Computed values

trigonal Cr₄F₂O₉Si₂ in P321, scheme: MBD-FI, parts: layers | HSE06+TS (on r2SCAN+U+rVV10's structures, with its gain from restacking) | HSE06+TS exfoliation energy 26.4 meV Å⁻²